Computed values

Calculations on Er2CdS4 (Fd-3m) with MS2 yield an E$_{form}$ of -1.77 eV atom⁻¹.